First-principles data

Q: What does DFT-r2SCAN give for O bound to the C vacancy in CZr in Fm-3m, No. 225 (O next to 6 Zr, including the vacancy's formation, O taken from H2O with release of H2, removed C referred to the pure element) (remark: not checked against measurements)?
A: The solution energy without ZPE correction is -2.22 eV and the ZPE-corrected solution energy is -2.46 eV.

Q: What does RPBE//rev-vdW-DF2 give for Al(C2H5)3 adsorbed on Al-terminated RuAl(100) precovered with 11.2 F per nm² (1.07 nm² cell) (remark: the same calculation in rev-vdW-DF2 missed its lab check on clean surfaces; the layer rearranges into a higher form than its reference, and a lower one may exist; it may split as it lands; it binds differently on the clean surface)?
A: The change in adsorption energy relative to the clean surface (positive = weaker binding) is 0.15 eV.

Task: estimate the DFT-r2SCAN result for an O atom (neighbours Ga at 1.85 Å (which has 4 O), Zn at 2.00 Å (5 O), In at 2.24 Å (5 O); 2.35 Å from the defect) at an O vacancy with one H 4.0 Å away (charge 0; as H on metal; the missing O was bonded to 3 In and 1 Ga; the metals nearest to the vacant site are In at 1.8 Å, In at 1.9 Å, In at 2.5 Å, In at 3.3 Å and In at 3.4 Å) in amorphous indium gallium zinc oxide with an atomic ratio of In:Ga:Zn = 4:1:1 (remark: a learned potential made the glass; it may ionize in a larger cell; this form is never the stable one in HSE06).
Answer: spin-up minus spin-down s-electron count in the atomic PAW sphere 0.007 electrons and α minus β p-electron population in the atom's PAW sphere 0.060 electrons

Task: estimate the harmonic transition-state theory on optB88-vdW//rev-vdW-DF2 result for the reaction SiH4* → SiH3* + H* on Si-terminated NiSi2(111) precovered with 15.6 Si per nm² (1.15 nm² cell) (remark: the same calculation in rev-vdW-DF2 missed its lab check on clean surfaces' barriers).
Answer: log10 kf(200 °C) in s⁻¹ 2.8, log10 kf(300 °C) in s⁻¹ 4.3, log10 kf(400 °C) in s⁻¹ 5.3 and common logarithm of the reaction probability per molecule striking the surface from the gas at 300 °C -7.5

Q: What does r2SCAN-D4/SMD//B3LYP-D4 give for the aqueous cleavage of the Si-Ge bond of SiF3-Ge(SiH3)3 (a cluster model of SiGe) by OH⁻ (3 further explicit waters, etchant at 1 mol/L, associative path) (remark: this method missed its lab check; in ωB97M-V/SMD it lies below a neighboring minimum, so is no barrier from that side)?
A: The TS4 Gibbs energy ΔG referenced to the separate reactants at 25 °C (transfer of hydrogen) is -74.1 kJ mol⁻¹ and the ΔG (separated reactants → TS5, H transfer, T = 25 °C) is -76.8 kJ mol⁻¹.

Q: What does DFT-PBEsol give for the band of the O-H stretch of OH bonded to Si (2 modes per cell) at the reacting site before the step O-SiMe3* + AlCl3 → O-AlCl2* + SiMe3Cl (earlier: SiMe3(NMe2) binds at O-H and loses NMe2 as HNMe2) on α-cristobalite SiO2(101) with 4.9 single silanols per nm² (1.6 nm² cell) (remark: not checked against measurements; rough, from few k-points)?
A: The in-plane IR intensity per cell (x + y) is 570 km/mol.

Task: estimate the DD-RSH-CAM result for the H_i defect in ordered GeSe0.75S0.25 in P-1, No. 2 (an ordered alloy) (remark: a lower state may be missing; this method missed its lab check).
Answer: highest stable charge q 1 e and lowest charge state that is stable -1 e

Task: estimate the PBEsol on HSE06 geometries result for Si on Zr's site next to interstitial O in monoclinic ZrO2 in P21/c (charge +1, spin 1/2, about C1 symmetry, nucleus: O with 4 Zr at 2.13 to 2.27 Å, 3.62 Å from the atom with the most spin).
Answer: isotropic hyperfine interaction with the oxygen-17 nucleus -4.03 MHz, A_dip(¹⁷O) (A∥ = A_iso + 2A_dip) -4.20 MHz, ¹⁷O quadrupole coupling constant -0.80 MHz and spin-up minus spin-down electron count in the atom's Voronoi cell 0.025 electrons

Q: What does HSE06 ΔSCF on r2SCAN geometries give for an O atom (neighbours Zn at 1.94 Å (which has 5 O), In at 1.98 Å (6 O), In at 2.03 Å (6 O); 2.8 Å from the defect) at interstitial H (charge -1; as H on metal; nearest metals Ga at 1.6 Å, Zn at 1.9 Å, Zn at 3.1 Å, In at 3.2 Å and In at 3.3 Å) in amorphous In-Ga-Zn oxide (In:Ga:Zn = 2:1:3) (remark: not checked against measurements; a learned potential made the glass; usually not the lowest form at this charge; includes a lasting rearrangement of the glass; without the cell's charged background, about 0.2 eV higher per unit of positive charge)?
A: The core-electron binding energy shift ΔCEBE of O 1s from the O mean in the defect-free film is -0.71 eV.

Task: estimate the LAK with a full core hole on r2SCAN geometries result for an O atom (neighbours Ga at 1.83 Å (which has 4 O), Ga at 1.84 Å (4 O), Zn at 2.35 Å (5 O), In at 2.37 Å (6 O)) in amorphous indium gallium zinc oxide with an atomic ratio of In:Ga:Zn = 2:3:1 (defect-free, quenched sample 1, 1 eV broadening, energy scale calibrated to ZnO's measured peak) (remark: such values missed their lab check; a learned potential made the glass).
Answer: O K-edge XANES onset energy at σ = 0.25 Mb 532.61 eV, absorption-weighted mean photon energy ⟨E⟩ at the O K edge from 528 to 548 eV 538.47 eV, O K-edge XANES peak energy (peak 1 of 3) 534.8 eV, hν at the 2nd of 3 O K-edge absorption maxima 538.0 eV and O K-edge absorption peak energy (3rd of 3 peaks) 540.4 eV

Task: estimate the r2SCAN+rVV10 result for a Cl atom (bonded to Si of the surface; one of 2 alike) of intact adsorbed InCl3 on clean NiSi(010) (Pnma setting, b the shortest axis) (coverage 0.89 per nm²) (remark: the thin slab distorts; the surface is metastable, as it has a lower form; partly dissociated, with a bond stretched by over 18%; at best metastable, as a reacted form is lower).
Answer: Cl(adsorbate)-Si(surface) bond distance 2.16 Å and z − z(top heavy atom of the adsorbate-free surface) 2.1 Å

Q: What does DFT-r2SCAN give for the Sn_Ge-S_Ge complex in diamond-cubic Ge (at the measured lattice, charge +2) (remark: such values missed their lab check; one k-point can split like atoms by about 0.3 eV)?
A: The average initial-state Ge 2p core-level shift (CLS, binding-energy scale) from pristine bulk for 3 atoms in the shell 5.1 Å from the defect center, lower in value of the shell's 2 environments is 0.34 eV and the mean Ge 2p BE shift vs. defect-free bulk in the initial-state approximation (2 atoms 5.1 Å from the defect centre, higher-valued of 2 groups at this distance) is 0.44 eV.

Q: What does DFT-PBEsol give for the band of the antisymmetric Ru-B stretch of B bonded to three Ru (the lower in wavenumber of 2 such; one mode per cell) at the reacting site after the step BH3 → BH2* + H* on bare Ru(0001) surface (1.0 nm² cell) (remark: not checked against measurements; the product may have lower forms)?
A: The infrared intensity per cell for polarization perpendicular to the surface is 0.4 km/mol.

Task: estimate the HSE06 + one-dimensional multiphonon theory result for the Ni_i defect in monoclinic HfO2 in P21/c, No. 14 (net spin 1 μB at charge +1 and 0 μB at charge 0) (remark: a lower electronic state was found; one vibration describes it poorly; other routes probably dominate; such values missed their lab check badly, and real capture can be far faster).
Answer: direct multiphonon electron capture cross-section at 300 K, charge state +1 2.7e-18 cm², direct multiphonon electron capture cross-section at 150 K, charge state +1 8.8e-22 cm², direct multiphonon electron capture cross-section at 450 K, charge state +1 4.7e-17 cm², electron capture coefficient Cn at 300 K by direct multiphonon capture, initial charge state +1 2.5e-11 cm³/s and thermal activation energy of σn near 300 K, electron capture at q = +1 0.22 eV

Q: What does RPBE//rev-vdW-DF2 give for the reaction Ti(CH3)Cl3* → TiCl3* + CH3* on Al-terminated Al3Ti(110) precovered with 5.7 C2H5 per nm² (1.4 nm² cell) (remark: the program warned about an electronic state; the layer rearranges into a higher form than its reference, and a lower one may exist; a lower path may have been missed; only an estimate, as no saddle converged)?
A: The transition-state energy referenced to the vapor-phase reactant is 3.18 eV.

Task: estimate the DFT-HSE06 result for the V_O-V_O complex in corundum (Al2O3) (net spin 1 μB at charge -1 and 0 μB at charge -2) (remark: such energies were too low in their lab check).
Answer: vertical photoionization energy for electron emission from charge state -2 1.78 eV and vertical transition energy for radiative hole capture, initial charge state -2 6.33 eV

Q: What does ωB97X-D3(BJ) give for the gas-phase ligand exchange Pt(acac)2 + Al(CH3)2Cl → Pt(acac)Cl + Al(acac)(CH3)2 (acac: acetylacetonate)?
A: The ΔS_rxn at 298 K and 1 bar is 40.6 J/(mol K) and the change in zero-point energy on reaction is -6.3 kJ mol⁻¹.

Q: What does r2SCAN on r2SCAN+rVV10 geometries give for a Cl atom (bonded to Mo) of intact adsorbed MoO2Cl2 on bare diamond(100), with symmetric dimers (2×1) (coverage 0.99 per nm²) (remark: partly dissociated, with a bond stretched by over 18%)?
A: The ground-state QTAIM charge of Cl is -0.54 e, the q_Bader(Cl) with the core hole (hole charge included) is 0.09 e and the adsorbate's uptake of Bader electrons in response to core ionisation (overstates the charge transfer) is 0.36.

Task: estimate the r2SCAN on r2SCAN+rVV10 geometries result for the reaction Ge-Se + NH3 → Ge-NH2 + H-Se of one molecule with one Ge-Se bond in GeSe in the amorphous state (lowest found in a search over such bonds) (remark: barely checked against measurements; a learned potential made the glass; probably about 0.2 eV too low, to judge by coupled cluster on molecules).
Answer: barrier height ΔE‡ relative to the infinitely separated molecule and glass 1.30 eV

Q: What does r2SCAN+rVV10 give for an MFM capacitor of tetragonal (P4mm) PbZr0.5Ti0.5O3 (001) with its Co-terminated CoAl(001) top and bottom electrodes shorted (16 cation planes thick, ending in (Zr,Ti)O2 below and PbO above, ordered alloy, CsCl-type CoAl strained to fit the film, abrupt single-domain model, polarized toward the top interface, planes counted from the interface that the polarization points away from) (remark: not checked against measurements)?
A: The g(EF) for cation layer 7 is 3.4e-06 per eV per cation, the g(EF) for cation layer 8 is 3.3e-06 per eV per cation, the g(EF) for cation layer 9 is 2.4e-06 per eV per cation, the g(EF) for cation layer 10 is 3.5e-05 per eV per cation, the g(EF) for cation layer 11 is 5.9e-05 per eV per cation and the g(EF) for cation layer 12 is 0.00047 per eV per cation.

Task: estimate the PBE0-D3(BJ)/SMD//B3LYP-D4 result for OH⁻ attack on a SiF3-OSiH3 cluster representing SiO2 with Si–O bond rupture in aqueous medium (6 further explicit waters, etchant at 1 mol/L, associative path) (remark: this method missed its lab check).
Answer: Gibbs free energy of the fifth transition state (Si–O bond cleavage) relative to the separated reactants at 25 °C -24.8 kJ mol⁻¹ and relative free energy of the product complex (PC) at 25 °C, with the sum of the isolated reactants set to zero -60.4 kJ mol⁻¹

Q: What does HSE06 on r2SCAN geometries give for an O atom (bonded to 1 In and 3 Zn; to 4 Zn without the defect; 3.83 Å from the defect) at an O vacancy holding one H (charge -1; as H on metal; the missing O was bonded to 3 In and 1 Zn; nearest metals Zn at 1.8 Å, In at 1.9 Å, Zn at 2.0 Å, In at 2.8 Å and In at 3.7 Å) in amorphous indium zinc oxide with an atomic In:Zn ratio of 1:3 (remark: such values missed their lab check; a learned potential made the glass; it may ionize in a larger cell; metals trap two of the electrons, and in HSE06 such forms are almost never as stable as charge +1; includes a lasting rearrangement of the glass)?
A: The ¹⁷O QCC (C_Q) is 1.89 MHz.

Q: What does HSE06-D3(BJ)//r2SCAN+rVV10 with a ωB97M-V cluster correction give for the reaction CH4(g) + H* → CH3* + H2(g) (exchange with a surface group; the two bonds swap partners) at a surface C atom on SiC (4H polytype, (000-1) face, H-covered) (0.98 nm² cell) (remark: not checked against measurements)?
A: The adsorption energy prior to reaction (negative values indicate binding) is -0.13 eV, the final-state energy with the by-product desorbed, referenced to the isolated reactants is 0.79 eV, the reaction energy from isolated reactants to adsorbed products (before desorption) is 0.74 eV and the E_des of the gas-phase product is 0.05 eV.

Q: What does PBEsol on rescaled r2SCAN geometries give for C bound to the Al vacancy in AlNTi2 in P63/mmc, No. 194 (C next to 3 Ti and 2 Al, including the vacancy's formation, C taken from diamond, removed Al referred to the pure element) (remark: not checked against measurements; a site further from the vacancy may bind it more)?
A: The solution energy without ZPE correction is 3.84 eV.

Q: What does ωB97M-V//ωB97X-D3(BJ) give for electron attachment to an isolated La(OAc)3 molecule with dissociation into neutral La(OAc)2 and the OAc⁻ anion (remark: not checked against measurements)?
A: The thermochemical threshold Eth(0 K) is 2.88 eV.

Q: What does DFT-r2SCAN give for Os diffusion via vacancies in NTa2 in P-31m, No. 162 (on Ta's site, paired with a vacancy of Ta) (remark: not checked against measurements)?
A: The vacancy–solute binding energy, positive for attraction is 0.65 eV.

Task: estimate the RPBE result for diffusion of the pair of substitutional Al and a vacancy on Ta sites along the Σ13 (31-40) twin boundary in WC-type TaN (remark: not checked against measurements; not relaxed in its magnetic state).
Answer: migration barrier along the easiest direction, referenced to bulk -0.64 eV and migration barrier in the easiest direction minus the bulk's, plus the segregation energy -2.44 eV

Q: What does DFT-r2SCAN give for AlP (F-43m) with O on 6.25% of the P sites (1.5×10²¹ cm⁻³) (periodic array of neutral dopants, at the undoped r2SCAN lattice, site symmetry 3m, no spin-orbit coupling) (remark: not checked against measurements; other states lie between the host-like edges)?
A: The calculated Eg between filled and empty bands (doped supercell, sampled k-points) is 0.140 eV.

Task: estimate the r2SCAN-D4/SMD//B3LYP-D4 with no outer waters result for the aqueous conversion of [V(C5H7O2)(H2O)4]²⁺ (octahedral, triplet, ligand bound by 2 carbonyl O) to [V(C5H7O2)(H2O)5]²⁺ (capped octahedral, triplet, ligand bound by 2 carbonyl O) (balanced by liquid water; ligand, in any protonation state: acetylacetonate) (remark: not checked against measurements).
Answer: ΔG° at 25 °C 29.7 kJ mol⁻¹

Task: estimate the DFT-r2SCAN result for iron impurity atoms dissolved in RuSi in Pm-3m, No. 221 (rich limits set by the pure elements or spontaneous vacancies, ignoring other compounds) (remark: not checked against measurements).
Answer: Ru-rich equilibrium activation enthalpy of interstitial diffusion, with its most stable site as the zero of energy 6.47 eV and Si-rich equilibrium activation enthalpy of interstitial diffusion, with its most stable site as the zero of energy 6.74 eV

Task: estimate the DFT-r2SCAN result for rutile GeO2 (P42/mnm) with W on 6.25% of the Ge sites (2.2×10²¹ cm⁻³) (periodic array of neutral dopants, at the undoped r2SCAN lattice, site symmetry mmm, no spin-orbit coupling) (remark: the same calculation in HSE06 missed its lab check; another form is close in energy, and other methods may prefer it; dopant states pin the Fermi level, so the carrier count is an estimate).
Answer: rigid-band optical mass m*_opt along c of the undoped crystal at matched electron density 0.247 m0 and optical effective mass normal to c of the undoped host at the same electron density in the rigid-band approximation 0.311 m0

Task: estimate the LAK on r2SCAN geometries result for a Zn atom (bonded to 4 O; 2.22 Å from the defect) at interstitial H (charge -1; as a hydroxyl; nearest metals Zn at 2.2 Å, Zn at 2.3 Å, Zn at 2.4 Å, Zn at 2.5 Å and Zn at 2.8 Å) in amorphous gallium zinc oxide with an atomic Ga:Zn ratio of 1:1 (remark: such values missed their lab check; a learned potential made the glass; metals trap two of the electrons; includes a lasting rearrangement of the glass; the sign means little, as η is near 1).
Answer: zinc-67 quadrupolar coupling C_Q 17.6 MHz